hexagonal Zr5Bi3S (P63/mcm) by r2SCAN => spin polarisation of the current, negative for the minority spin 0.00 %, lowest plasma frequency of any direction 2.26 eV, highest plasma frequency of any direction 3.53 eV, resistivity times mean free path 26.2 10⁻¹⁶ Ω m², resistivity times mean free path, along the best axis 16.3 10⁻¹⁶ Ω m², resistivity times mean free path, along the worst axis 37.6 10⁻¹⁶ Ω m²
tetragonal LiGa2F6 (P42/mnm) by r2SCAN => spin polarisation of the current, negative for the minority spin 0.00 %, lowest plasma frequency of any direction 2.42 eV, highest plasma frequency of any direction 3.18 eV, resistivity times mean free path 30.2 10⁻¹⁶ Ω m², resistivity times mean free path, along the best axis 26.0 10⁻¹⁶ Ω m², resistivity times mean free path, along the worst axis 45.0 10⁻¹⁶ Ω m²
cubic Pr4OsTl (F-43m) by r2SCAN => spin polarisation of the current, negative for the minority spin 0.00 %, lowest plasma frequency of any direction 1.72 eV, highest plasma frequency of any direction 1.72 eV, resistivity times mean free path 43.3 10⁻¹⁶ Ω m², resistivity times mean free path, along the best axis 43.3 10⁻¹⁶ Ω m², resistivity times mean free path, along the worst axis 43.3 10⁻¹⁶ Ω m²
cubic AuHg3 (Pm-3m) by r2SCAN => spin polarisation of the current, negative for the minority spin 0.00 %, lowest plasma frequency of any direction 7.89 eV, highest plasma frequency of any direction 7.89 eV, resistivity times mean free path 9.7 10⁻¹⁶ Ω m², resistivity times mean free path, along the best axis 9.7 10⁻¹⁶ Ω m², resistivity times mean free path, along the worst axis 9.7 10⁻¹⁶ Ω m²
Ti3MoC3 (Cmcm) by r2SCAN => spin polarisation of the current, negative for the minority spin 0.00 %, lowest plasma frequency of any direction 2.64 eV, highest plasma frequency of any direction 3.32 eV, resistivity times mean free path 21.9 10⁻¹⁶ Ω m², resistivity times mean free path, along the best axis 17.8 10⁻¹⁶ Ω m², resistivity times mean free path, along the worst axis 25.7 10⁻¹⁶ Ω m²
tetragonal TaSiAs (P4/nmm) by r2SCAN => spin polarisation of the current, negative for the minority spin 0.00 %, lowest plasma frequency of any direction 2.59 eV, highest plasma frequency of any direction 3.05 eV, resistivity times mean free path 31.2 10⁻¹⁶ Ω m², resistivity times mean free path, along the best axis 28.6 10⁻¹⁶ Ω m², resistivity times mean free path, along the worst axis 32.8 10⁻¹⁶ Ω m²
rhombohedral Pb2SnAs2 (R-3m) by r2SCAN => spin polarisation of the current, negative for the minority spin 0.00 %, lowest plasma frequency of any direction 3.48 eV, highest plasma frequency of any direction 4.52 eV, resistivity times mean free path 29.5 10⁻¹⁶ Ω m², resistivity times mean free path, along the best axis 23.2 10⁻¹⁶ Ω m², resistivity times mean free path, along the worst axis 34.2 10⁻¹⁶ Ω m²
rhombohedral Au3Sn4 (R-3m) by r2SCAN => spin polarisation of the current, negative for the minority spin 0.00 %, lowest plasma frequency of any direction 5.37 eV, highest plasma frequency of any direction 6.61 eV, resistivity times mean free path 13.8 10⁻¹⁶ Ω m², resistivity times mean free path, along the best axis 12.3 10⁻¹⁶ Ω m², resistivity times mean free path, along the worst axis 18.2 10⁻¹⁶ Ω m²
rhombohedral TiWC2 (R-3m) by r2SCAN => spin polarisation of the current, negative for the minority spin 0.00 %, lowest plasma frequency of any direction 4.96 eV, highest plasma frequency of any direction 6.01 eV, resistivity times mean free path 10.3 10⁻¹⁶ Ω m², resistivity times mean free path, along the best axis 9.2 10⁻¹⁶ Ω m², resistivity times mean free path, along the worst axis 13.5 10⁻¹⁶ Ω m²
tetragonal indium bismuthide (InBi) (P4/nmm) by r2SCAN+rVV10 => spin polarisation of the current, negative for the minority spin 0.00 %, root-mean-square Fermi velocity 7.94 10⁵ m/s, lowest plasma frequency of any direction 2.93 eV, resistivity times mean free path 32.4 10⁻¹⁶ Ω m², resistivity times mean free path, along the best axis 29.3 10⁻¹⁶ Ω m², resistivity times mean free path, along the worst axis 40.8 10⁻¹⁶ Ω m²
monoclinic TaV5C3 (C2/m) by r2SCAN => spin polarisation of the current, negative for the minority spin 0.00 %, lowest plasma frequency of any direction 3.26 eV, highest plasma frequency of any direction 3.85 eV, resistivity times mean free path 12.0 10⁻¹⁶ Ω m², resistivity times mean free path, along the best axis 10.6 10⁻¹⁶ Ω m², resistivity times mean free path, along the worst axis 13.8 10⁻¹⁶ Ω m²
YZr3N4 (Pm-3m) by r2SCAN => spin polarisation of the current, negative for the minority spin 0.00 %, lowest plasma frequency of any direction 7.27 eV, highest plasma frequency of any direction 7.27 eV, resistivity times mean free path 9.0 10⁻¹⁶ Ω m², resistivity times mean free path, along the best axis 9.0 10⁻¹⁶ Ω m², resistivity times mean free path, along the worst axis 9.0 10⁻¹⁶ Ω m²
cubic CuAuHg (F-43m) by r2SCAN+rVV10 => spin polarisation of the current, negative for the minority spin 0.00 %, root-mean-square Fermi velocity 12.80 10⁵ m/s, lowest plasma frequency of any direction 8.24 eV, resistivity times mean free path 9.4 10⁻¹⁶ Ω m², resistivity times mean free path, along the best axis 9.4 10⁻¹⁶ Ω m², resistivity times mean free path, along the worst axis 9.4 10⁻¹⁶ Ω m²
C15 LaOs2 (Fd-3m) by r2SCAN => spin polarisation of the current, negative for the minority spin 0.00 %, lowest plasma frequency of any direction 4.15 eV, highest plasma frequency of any direction 4.15 eV, resistivity times mean free path 11.1 10⁻¹⁶ Ω m², resistivity times mean free path, along the best axis 11.1 10⁻¹⁶ Ω m², resistivity times mean free path, along the worst axis 11.1 10⁻¹⁶ Ω m²
Ti3TaN4 (Pm-3m) by r2SCAN => spin polarisation of the current, negative for the minority spin 0.00 %, lowest plasma frequency of any direction 8.55 eV, highest plasma frequency of any direction 8.55 eV, resistivity times mean free path 5.5 10⁻¹⁶ Ω m², resistivity times mean free path, along the best axis 5.5 10⁻¹⁶ Ω m², resistivity times mean free path, along the worst axis 5.5 10⁻¹⁶ Ω m²
hexagonal PaOs2 (P63/mmc) by r2SCAN => spin polarisation of the current, negative for the minority spin 0.00 %, lowest plasma frequency of any direction 2.91 eV, highest plasma frequency of any direction 4.04 eV, resistivity times mean free path 15.8 10⁻¹⁶ Ω m², resistivity times mean free path, along the best axis 13.1 10⁻¹⁶ Ω m², resistivity times mean free path, along the worst axis 17.6 10⁻¹⁶ Ω m²